According to r²SCAN, Mn₂Fe₃Ga₃ (Cmmm) has a formation energy per atom of -0.13 eV per atom. At the r²SCAN level, ZnBe₂Te₃ (Imm2) shows a formation energy per atom of -0.49 eV per atom. According to r²SCAN, Pt₅Al₂O₄ (P3̄m1) has a formation energy per atom of -1.56 eV per atom. At the r²SCAN level, RbTaN₂ (Pna2₁) shows a formation energy per atom of -1.11 eV per atom.